Crystal  Space group  System  Functional  QTAIM atomic charge of K in the ground state [e]
alpha-quartz SiO₂  P3₂21  carbon–potassium defect pair (C_O–Kᵢ), charge -1, atom: K with 8 O at 2.49 to 3.01 Å and 1 Si at 3.00 Å, part of the defect  r2SCAN  0.86